Simulation summary

Compound, Symmetry, System, Functional, Remark, Energy of substitution [eV]
silver tin diselenide, #166, "Cl_Se, 1 in 14", PET-OMat-S (machine-learned potential), -, -0.76
SrAg2, #74, "Hf_Sr, 1 in 8", DFT (PBEsol), -, 2.30
Ti3NbSi8, #8, "Mo_Ti (site 1 of 2), 1 in 6", SevenNet-l3i5 (machine-learned potential), -, 0.34
ordered HfS0.5Se1.5, #156, "P_S, 1 in 4", PET-OMat-S+D3(BJ) (machine-learned potential), -, 2.40
ordered In0.2Ga0.8As, #160, "Hg_Ga (site 1 of 4), 1 in 16", r2SCAN+D4, doubtful: it includes the strain energy of another functional's geometry, 1.68
ordered Sn0.5Ge0.5, #164, "P_Ge, 1 in 18", r2SCAN+SOC, doubtful: it includes the strain energy of another functional's geometry, 0.58
WMoSe2Te2, #156, "As_Se (next to 3 Mo), 1 in 8", rev-vdW-DF2, -, 1.22
HfZrS3Se, #156, "P_S (site 1 of 3), 1 in 12", DFT (PBE), doubtful: it includes the strain energy of another functional's geometry, 2.63
In2Ga4PSb5, #6, "Cd_In (next to 4 Sb), 1 in 4", SevenNet-0 (machine-learned potential), -, 0.06
ordered Si0.5Ge0.5, #160, "Al_Si (next to 1 Ge and 3 Si), under +0.5% of biaxial strain in the (0001) plane ({111} on the underlying cubic axes), 1 in 16", r2SCAN meta-GGA, doubtful, 0.55
InAlO3, R32, "Cd substituting for In, 1 in 8", MACE-MPA-0+D3(BJ) (machine-learned potential), -, 1.90
PdNi5, #12, "Co_Ni (next to 9 Ni and 3 Pd), 1 in 30", PET-OMat-S (machine-learned potential), -, 0.03
K4PCl, #166, "C_P, 1 in 4", PBE+D4, doubtful: it includes the strain energy of another functional's geometry, 5.69
Th2N2BrCl, P21/m, "Se substituting for Br, 1 in 4", DFT (PBEsol), -, 2.09
AuBe5-type HfNi5, -, "Au_Ni (16-fold site), 1 in 20", SCAN, doubtful: it includes the strain energy of another functional's geometry, -0.89
Cs2PtIBr3, Amm2, "Te substituting for I, 1 in 4", r2SCAN+D3(BJ)-ATM, doubtful: it includes the strain energy of another functional's geometry, 1.80